Simulation summary

Mo diffusion along the fcc-Rh (001) Σ5 twist grain boundary by PBEsol (remark: the same calculation in r2SCAN missed its lab check) -> energy of the substitutional Mo above the most stable state of Mo there 0.00 eV, energy of the pair of substitutional Mo and a vacancy on Rh sites above the most stable state of Mo there 1.43 eV, energy of the Mo interstitial or interstitialcy above the most stable state of Mo there 1.90 eV
intragranular diffusion of Mo in bulk Cu by RPBE (remark: the same calculation in r2SCAN missed its lab check) -> energy of the substitutional Mo above the most stable state of Mo there 0.00 eV, energy of the pair of substitutional Mo and a vacancy on Cu sites above the most stable state of Mo there 0.97 eV